Relaxed structures from a DFT study of Sn on Si's site at the Si core of the 90° Shockley partial in SiC (F-43m)

They can include metastable forms and reference structures, such as a clean host or a free molecule. Learned potentials proposed many of the starting structures, and made any amorphous part.

The defect in the dipole's cell (C288Si287Sn), relaxed in r2SCAN:
576
Lattice="15.0888 -15.1411 0.0158 16.9147 15.1411 -0.0209 0 0 12.3218" pbc="T T T"
Si 17.458 -12.286 0.011
C 12.056 -10.417 0.011
Si 13.838 -9.78 0.01
C 8.444 -7.884 0.017
C 13.825 -7.885 0.007
Si 15.61 -7.255 0.006
C 15.648 -5.364 0.005
C 20.927 -5.38 0.005
Si 22.699 -4.785 0.022
Si 6.599 -4.694 0.011
Si 17.435 -4.734 0.003
C 22.753 -2.9 0.024
C 27.841 -2.917 0.007
C 6.524 -2.802 0.009
C 17.542 -2.845 0.001
Si 2.851 -2.199 0.004
C 2.609 -0.31 0.031
C 14.304 -0.313 -0.001
Si 0.806 0.321 0.004
Si 6.053 0.359 0.018
C 16.282 2.212 -0.003
C 27.268 2.157 0.006
Si 18.082 2.843 -0.006
Si 29.044 2.828 -0.006
Si 12.832 2.905 -0.003
C 18.154 4.733 0
C 23.549 4.681 0.029
C 12.87 4.77 0.005
Si 25.352 5.33 0.005
Si 14.631 5.38 0.002
Si 19.95 5.354 0.005
C 9.339 7.247 -0.004
C 14.635 7.257 0.006
C 19.965 7.252 0.003
Si 11.103 7.854 0.019
Si 16.398 7.887 0
Si 21.754 7.886 0.007
C 11.079 9.716 0.047
C 16.357 9.774 -0.004
C 21.726 9.789 -0.003
Si 12.824 10.356 0.005
Si 18.118 10.407 -0.009
Si 14.465 12.907 -0.018
Si 10.926 0.513 0.129
Si 23.545 2.756 0.065
Si 24.522 -2.324 0.17
C 25.056 -0.5 0.606
Si 8.829 0.556 1.144
C 9.492 -2.773 1.302
C 26.589 -0.494 1.317
C 8.453 2.357 1.449
C 13.052 -12.936 1.547
C 14.739 -10.407 1.549
C 20.031 -10.368 1.53
Si 16.507 -9.772 1.547
C 11.132 -7.889 1.547
C 16.492 -7.885 1.545
C 21.775 -7.878 1.537
Si 12.932 -7.254 1.548
Si 18.262 -7.251 1.544
Si 23.545 -7.291 1.549
C 12.969 -5.353 1.547
C 18.294 -5.369 1.543
C 7.547 -5.294 1.55
Si 20.068 -4.753 1.545
Si 9.384 -4.674 1.484
Si 14.775 -4.729 1.546
C 20.151 -2.869 1.54
C 3.779 -2.823 1.541
C 14.884 -2.836 1.547
Si 11.362 -2.153 1.501
Si 16.7 -2.204 1.539
C 22.173 -0.382 1.489
C 16.94 -0.318 1.525
Si 18.764 0.311 1.498
Si 30.171 0.311 1.512
C 3.26 2.227 1.533
C 13.654 2.224 1.539
C 18.963 2.199 1.528
Si 20.796 2.803 1.533
Si 4.984 2.901 1.516
Si 15.43 2.851 1.539
Si 10.21 2.964 1.52
C 15.497 4.738 1.542
C 20.846 4.708 1.543
C 26.245 4.666 1.54
C 10.223 4.809 1.536
Si 6.695 5.407 1.505
Si 11.993 5.388 1.544
Si 17.274 5.367 1.541
C 22.665 7.25 1.55
C 17.286 7.257 1.541
Si 13.747 7.875 1.547
Si 19.065 7.885 1.54
C 13.71 9.751 1.549
C 19.027 9.78 1.535
Si 15.458 10.395 1.537
Si 20.802 10.42 1.533
C 15.363 12.28 1.524
Si 17.099 12.929 1.522
C 16.883 14.82 1.518
Si 14.814 -12.296 1.55
Si 11.133 -9.805 1.553
Si 7.545 -7.232 1.559
C 23.541 -5.444 1.559
Si 25.29 -4.837 1.625
Si 21.925 -2.272 1.554
Si 26.963 -2.329 1.555
Si 5.543 -2.16 1.551
C 5.329 -0.266 1.612
C 11.767 -0.293 1.58
Si 3.475 0.341 1.564
Si 13.509 0.331 1.553
Si 26.269 2.727 1.552
Si 22.654 5.327 1.567
C 11.989 7.249 1.556
C 25.262 -2.995 1.715
C 24.384 2.107 1.657
Si 23.92 0.232 1.869
C 9.139 -0.099 2.881
Sn 8.5 -2.112 3.03
C 29.276 -0.337 3.011
Si 21.342 0.268 3.019
Si 27.401 0.264 2.964
Si 7.58 2.96 3.008
C 7.578 4.811 3.04
C 15.714 -12.928 3.089
Si 17.464 -12.288 3.092
C 12.052 -10.424 3.089
C 17.396 -10.404 3.086
Si 13.835 -9.783 3.087
Si 19.15 -9.761 3.08
C 8.442 -7.884 3.097
C 13.825 -7.888 3.086
C 19.132 -7.889 3.082
Si 15.609 -7.257 3.085
Si 20.895 -7.272 3.079
Si 10.237 -7.231 3.084
C 15.648 -5.367 3.084
C 20.904 -5.415 3.084
C 10.257 -5.299 3.072
Si 22.669 -4.845 3.092
Si 6.602 -4.68 3.096
Si 12.082 -4.703 3.086
Si 17.433 -4.735 3.082
C 22.676 -3.019 3.089
C 27.845 -2.903 3.103
C 6.421 -2.763 3.1
C 12.162 -2.803 3.094
C 17.538 -2.848 3.08
Si 2.845 -2.202 3.09
Si 14.027 -2.189 3.089
Si 19.328 -2.223 3.077
C 2.617 -0.309 3.088
C 14.301 -0.306 3.109
C 19.549 -0.335 3.056
Si 0.818 0.322 3.071
Si 16.108 0.324 3.084
Si 10.904 0.384 3.088
C 16.288 2.211 3.077
C 21.659 2.156 3.096
C 27.243 2.163 3.065
C 5.826 2.346 3.066
C 11.035 2.266 3.059
Si 18.088 2.839 3.073
Si 29.033 2.818 3.061
Si 12.802 2.869 3.075
C 12.853 4.746 3.083
C 18.157 4.731 3.079
C 23.546 4.681 3.129
Si 25.353 5.328 3.087
Si 9.343 5.406 3.073
Si 14.622 5.367 3.082
Si 19.952 5.351 3.083
C 14.628 7.247 3.085
C 9.337 7.257 3.082
C 19.966 7.252 3.08
Si 11.106 7.85 3.102
Si 16.393 7.882 3.081
Si 21.756 7.887 3.086
C 11.089 9.701 3.129
C 16.353 9.769 3.077
C 21.728 9.796 3.077
Si 12.824 10.359 3.095
Si 18.114 10.403 3.074
C 18.01 12.292 3.065
Si 14.46 12.916 3.056
Si 6.012 0.491 3.22
Si 23.534 2.757 3.186
Si 24.356 -2.348 3.267
C 23.845 -0.514 3.731
Si 8.117 0.555 4.254
C 22.306 -0.502 4.405
C 26.733 -0.381 4.548
C 13.038 -12.94 4.622
Si 14.808 -12.302 4.628
C 14.735 -10.411 4.628
C 20.03 -10.365 4.629
Si 11.151 -9.783 4.629
Si 16.504 -9.775 4.627
C 11.142 -7.876 4.624
C 16.49 -7.889 4.625
C 21.777 -7.877 4.621
Si 18.26 -7.256 4.622
Si 23.546 -7.281 4.638
Si 7.543 -7.235 4.639
Si 12.937 -7.249 4.625
C 12.974 -5.352 4.622
C 18.289 -5.376 4.623
C 23.543 -5.427 4.645
C 7.545 -5.302 4.634
Si 20.061 -4.766 4.622
Si 14.778 -4.73 4.623
C 20.137 -2.893 4.62
C 3.761 -2.842 4.64
C 14.89 -2.84 4.623
Si 21.907 -2.329 4.611
Si 26.957 -2.273 4.632
Si 16.702 -2.204 4.62
C 16.943 -0.319 4.62
Si 3.413 0.333 4.648
Si 13.446 0.341 4.649
Si 18.745 0.314 4.602
Si 30.15 0.308 4.571
C 3.254 2.227 4.622
C 13.642 2.224 4.621
C 18.95 2.204 4.617
C 8.435 2.353 4.557
Si 15.427 2.847 4.617
Si 20.776 2.818 4.621
Si 26.339 2.806 4.638
Si 4.981 2.907 4.619
Si 10.199 2.914 4.597
C 15.494 4.735 4.622
C 20.839 4.718 4.628
C 26.28 4.711 4.622
C 10.217 4.777 4.609
Si 6.698 5.405 4.593
Si 11.985 5.376 4.626
Si 17.274 5.363 4.62
C 11.986 7.24 4.638
C 17.284 7.253 4.621
C 22.661 7.255 4.631
Si 13.746 7.869 4.627
Si 19.063 7.88 4.621
C 13.712 9.742 4.628
C 19.022 9.772 4.616
Si 15.457 10.396 4.617
Si 20.796 10.411 4.619
C 15.362 12.285 4.603
Si 17.1 12.93 4.604
C 16.885 14.823 4.585
Si 25.299 -4.825 4.684
Si 9.38 -4.684 4.652
C 25.276 -2.974 4.74
Si 5.51 -2.162 4.651
Si 11.32 -2.157 4.674
C 5.155 -0.29 4.686
C 11.588 -0.266 4.694
C 24.558 2.141 4.741
Si 22.647 5.338 4.65
C 9.479 -2.789 4.775
Si 24.988 0.258 4.954
C 7.836 -0.284 5.957
Si 21.515 0.259 6.048
Si 8.332 -2.146 6.141
C 19.637 -0.338 6.102
C 29.358 -0.34 6.127
Si 27.566 0.263 6.082
C 21.691 2.157 6.138
C 5.876 2.255 6.144
Si 7.585 2.948 6.106
C 7.576 4.8 6.131
Si 9.343 5.392 6.148
Si 14.465 12.907 6.145
C 15.708 -12.928 6.17
Si 17.458 -12.286 6.172
C 12.056 -10.417 6.171
C 17.395 -10.399 6.167
Si 13.838 -9.78 6.17
Si 19.148 -9.744 6.162
C 8.443 -7.885 6.179
C 13.825 -7.885 6.167
C 19.137 -7.87 6.162
Si 10.247 -7.253 6.172
Si 15.61 -7.255 6.166
Si 20.906 -7.253 6.161
C 10.282 -5.352 6.168
C 15.648 -5.364 6.165
C 20.927 -5.38 6.166
Si 22.699 -4.785 6.183
Si 6.597 -4.696 6.175
Si 12.098 -4.72 6.167
Si 17.435 -4.734 6.163
C 22.753 -2.9 6.184
C 27.841 -2.917 6.169
C 6.52 -2.803 6.17
C 12.22 -2.826 6.174
C 17.542 -2.845 6.16
Si 2.851 -2.199 6.181
Si 14.047 -2.198 6.168
Si 19.339 -2.221 6.152
C 2.609 -0.31 6.195
C 14.302 -0.313 6.165
Si 0.806 0.321 6.166
Si 16.099 0.323 6.152
Si 6.055 0.357 6.177
C 16.282 2.212 6.159
C 27.268 2.157 6.167
C 11.074 2.351 6.152
Si 18.082 2.842 6.156
Si 23.545 2.755 6.227
Si 29.044 2.828 6.155
Si 12.827 2.901 6.16
C 18.154 4.733 6.162
C 23.549 4.681 6.19
C 12.868 4.767 6.166
Si 25.352 5.329 6.166
Si 14.629 5.378 6.164
Si 19.95 5.353 6.166
C 9.339 7.246 6.158
C 14.634 7.255 6.167
C 19.964 7.252 6.164
Si 11.103 7.854 6.181
Si 16.397 7.887 6.162
Si 21.754 7.886 6.168
C 11.079 9.716 6.208
C 16.356 9.773 6.159
C 21.725 9.788 6.158
Si 12.824 10.355 6.167
Si 18.118 10.407 6.156
C 18.013 12.296 6.152
Si 24.522 -2.324 6.331
Si 10.92 0.505 6.297
C 25.056 -0.5 6.767
Si 8.818 0.511 7.327
C 26.589 -0.494 7.477
C 9.416 -2.738 7.638
C 8.449 2.325 7.626
C 13.053 -12.937 7.707
Si 14.814 -12.297 7.711
C 14.739 -10.408 7.709
C 20.031 -10.367 7.691
Si 11.135 -9.81 7.715
Si 16.507 -9.773 7.707
C 11.136 -7.897 7.712
C 16.493 -7.886 7.705
C 21.774 -7.878 7.699
Si 12.934 -7.258 7.71
Si 18.263 -7.251 7.704
Si 23.545 -7.291 7.711
Si 7.545 -7.232 7.721
C 12.974 -5.357 7.71
C 18.294 -5.37 7.703
C 23.541 -5.444 7.72
C 7.55 -5.298 7.71
Si 20.068 -4.752 7.705
Si 9.372 -4.668 7.678
Si 14.779 -4.731 7.707
C 20.152 -2.869 7.7
C 3.817 -2.813 7.718
C 14.892 -2.838 7.711
Si 21.925 -2.272 7.714
Si 26.962 -2.329 7.716
Si 11.348 -2.152 7.693
Si 16.705 -2.205 7.701
Si 5.605 -2.144 7.733
C 22.173 -0.382 7.65
C 11.761 -0.298 7.75
C 16.942 -0.318 7.687
Si 3.479 0.343 7.724
Si 13.505 0.329 7.719
Si 18.765 0.311 7.659
Si 30.171 0.311 7.673
C 3.26 2.228 7.694
C 13.65 2.221 7.701
C 18.963 2.2 7.689
Si 26.269 2.726 7.713
Si 20.797 2.804 7.694
Si 4.983 2.903 7.676
Si 15.428 2.85 7.701
Si 10.201 2.951 7.684
C 15.496 4.737 7.703
C 20.847 4.709 7.704
C 26.245 4.664 7.701
C 10.219 4.799 7.699
Si 22.655 5.328 7.729
Si 6.695 5.407 7.67
Si 11.989 5.383 7.705
Si 17.275 5.368 7.702
C 11.987 7.245 7.718
C 17.289 7.259 7.702
C 22.667 7.252 7.711
Si 13.745 7.873 7.709
Si 19.069 7.89 7.702
C 13.71 9.75 7.71
C 19.036 9.787 7.698
Si 15.457 10.395 7.699
Si 20.816 10.431 7.698
C 15.363 12.28 7.687
Si 17.099 12.93 7.688
C 16.883 14.821 7.681
Si 25.29 -4.837 7.786
C 5.336 -0.257 7.775
C 24.385 2.107 7.818
C 25.261 -2.995 7.876
Si 23.92 0.232 8.03
C 9.094 -0.272 9.055
Si 27.4 0.264 9.125
C 15.715 -12.927 9.25
C 12.054 -10.428 9.25
C 17.395 -10.403 9.247
Si 13.836 -9.786 9.248
Si 19.149 -9.761 9.241
C 13.827 -7.891 9.247
C 19.132 -7.888 9.243
Si 15.611 -7.258 9.245
Si 20.894 -7.27 9.24
Si 10.241 -7.238 9.246
C 15.651 -5.369 9.244
C 20.903 -5.414 9.245
C 10.264 -5.311 9.233
Si 12.088 -4.707 9.247
Si 17.436 -4.736 9.243
C 17.543 -2.848 9.24
Si 19.33 -2.223 9.238
Si 8.606 -2.102 9.185
C 2.621 -0.307 9.249
C 19.55 -0.335 9.217
C 29.275 -0.337 9.172
Si 0.82 0.322 9.232
Si 16.11 0.324 9.245
Si 21.343 0.269 9.18
C 11.017 2.241 9.219
C 16.289 2.212 9.238
C 27.243 2.162 9.226
C 5.823 2.352 9.229
Si 18.089 2.841 9.234
Si 29.034 2.815 9.222
Si 12.792 2.856 9.236
Si 7.578 2.951 9.174
C 12.847 4.737 9.244
C 18.16 4.735 9.239
C 7.578 4.806 9.202
Si 25.353 5.327 9.248
Si 9.341 5.403 9.234
Si 14.618 5.364 9.243
Si 19.957 5.358 9.244
C 14.627 7.245 9.246
C 9.336 7.255 9.243
C 19.976 7.264 9.241
Si 16.394 7.882 9.242
Si 21.771 7.905 9.247
C 16.356 9.77 9.238
C 21.76 9.829 9.237
Si 18.12 10.406 9.235
C 18.019 12.296 9.226
Si 14.458 12.916 9.217
Si 17.465 -12.287 9.253
C 8.444 -7.885 9.258
Si 22.668 -4.844 9.253
Si 6.652 -4.637 9.256
C 22.676 -3.018 9.25
C 27.843 -2.903 9.264
C 12.177 -2.807 9.256
C 6.643 -2.669 9.255
Si 2.861 -2.198 9.251
Si 14.035 -2.192 9.25
C 14.303 -0.307 9.27
Si 10.868 0.35 9.25
C 21.66 2.157 9.257
Si 23.534 2.757 9.347
C 23.547 4.681 9.29
Si 11.105 7.848 9.263
C 11.088 9.7 9.29
Si 12.823 10.358 9.256
Si 24.356 -2.348 9.428
Si 6.014 0.502 9.378
C 23.845 -0.514 9.892
Si 8.107 0.515 10.412
C 22.306 -0.502 10.566
C 26.733 -0.381 10.709
Si 30.151 0.308 10.732
C 8.439 2.326 10.708
C 16.885 14.823 10.745
C 13.038 -12.94 10.784
Si 14.808 -12.302 10.789
C 14.735 -10.412 10.79
C 20.029 -10.363 10.791
Si 11.153 -9.787 10.789
Si 16.505 -9.776 10.788
C 11.146 -7.883 10.782
C 16.49 -7.889 10.787
C 21.776 -7.875 10.78
Si 12.939 -7.253 10.785
Si 18.26 -7.256 10.783
Si 23.545 -7.281 10.798
Si 7.545 -7.233 10.799
C 12.98 -5.357 10.78
C 18.289 -5.376 10.785
C 23.543 -5.427 10.805
C 7.55 -5.302 10.795
Si 20.061 -4.766 10.784
Si 25.299 -4.825 10.845
Si 9.37 -4.669 10.779
Si 14.782 -4.731 10.783
C 20.138 -2.892 10.782
C 3.801 -2.832 10.785
C 14.899 -2.842 10.781
C 9.41 -2.739 10.755
Si 21.908 -2.328 10.773
Si 26.956 -2.273 10.793
Si 11.306 -2.154 10.806
Si 16.707 -2.205 10.78
Si 5.571 -2.145 10.79
C 5.162 -0.282 10.844
C 16.945 -0.319 10.78
Si 3.417 0.334 10.808
Si 13.444 0.341 10.806
Si 18.746 0.315 10.763
C 3.254 2.228 10.783
C 13.641 2.223 10.779
C 18.952 2.205 10.777
Si 15.427 2.847 10.777
Si 20.777 2.819 10.782
Si 26.339 2.806 10.799
Si 4.979 2.909 10.781
Si 10.197 2.907 10.757
C 15.494 4.736 10.782
C 20.84 4.72 10.788
C 26.28 4.709 10.783
C 10.215 4.772 10.769
Si 22.648 5.34 10.81
Si 6.696 5.407 10.751
Si 11.984 5.373 10.787
Si 17.275 5.365 10.78
C 11.985 7.238 10.799
C 17.288 7.255 10.781
C 22.664 7.259 10.792
Si 13.745 7.868 10.788
Si 19.068 7.886 10.781
C 13.712 9.742 10.789
C 19.033 9.78 10.775
Si 15.457 10.396 10.776
Si 20.811 10.422 10.775
C 15.361 12.286 10.762
Si 17.1 12.931 10.761
C 25.276 -2.974 10.901
C 11.584 -0.267 10.851
C 24.558 2.141 10.902
Si 24.988 0.258 11.115
C 7.834 -0.281 12.128
Si 8.336 -2.142 12.217
Si 21.515 0.259 12.209
Si 27.566 0.263 12.243
C 15.708 -12.928 12.332
C 17.395 -10.399 12.329
Si 19.148 -9.743 12.323
C 19.137 -7.87 12.324
Si 10.247 -7.251 12.32
Si 20.906 -7.252 12.322
C 10.283 -5.349 12.299
Si 12.099 -4.719 12.318
C 12.221 -2.826 12.308
Si 14.048 -2.198 12.317
Si 19.34 -2.221 12.314
C 19.637 -0.338 12.263
C 29.359 -0.34 12.288
Si 16.1 0.324 12.311
C 21.691 2.157 12.299
C 5.877 2.256 12.305
C 11.081 2.358 12.31
Si 7.586 2.952 12.254
C 7.575 4.803 12.283
Si 9.343 5.394 12.307
C 18.013 12.296 12.302
